Compound, System, Functional, Remark, Arrhenius Ea of the reaction from the adsorbed state at 250 °C [eV], log10 of the rate constant from the adsorbed state in s⁻¹ at 250 °C, log10 of the rate constant of the reverse reaction in s⁻¹ at 250 °C, "Base-10 logarithm of the reactive sticking coefficient, 250 °C"
amorphous SiO₂ with 4.1 OH per 100 Å² of surface, "reaction OH* + FC6H4NH2 → C6H5FN* + H2O, 10 Pa gas pressure, 1.45 nm² cell", transition-state theory on optB88-vdW//r2SCAN+rVV10, r2SCAN+rVV10 missed its lab check on sticking probabilities; one patch of a glass that a learned potential made; the slab has a lower form, 1.60, -2.8, 3.8, -9.1